r2SCAN+D3(BJ) gives a (110) slab of AuPdScZn (F-43m, no. 216) (t_film = 11.3 Å) an E_surf of 1.6 J/m².